DFT results

At the PBEsol on rescaled r2SCAN geometries level, decohesion at a (111) layer of germanium atoms substituting for aluminum in Al (space group Fm-3m) (3.63 Ge atoms/nm² (1 per 4 primitive surface cells), charge-neutral supercell, cleaved between atomic layers 2.30 Å apart) (remark: the same calculation in r2SCAN missed its lab check) shows a change in the relaxed work of separation per Ge atom (its segregation energy from the crystal to the new surface, negative if it embrittles) of -0.30 eV and a relative change in the relaxed work of separation (from the pure crystal's) of -8.8 %. At the PBEsol on rescaled r2SCAN geometries level, decohesion at a (111) layer of germanium atoms substituting for copper in Cu (space group Fm-3m) (4.52 Ge atoms/nm² (1 per 4 primitive surface cells), charge-neutral supercell, cleaved between atomic layers 2.06 Å apart) (remark: the same calculation in r2SCAN missed its lab check) shows a change in the relaxed work of separation per Ge atom (its segregation energy from the crystal to the new surface, negative if it embrittles) of -0.81 eV and a relative change in the relaxed work of separation (from the pure crystal's) of -17.9 %.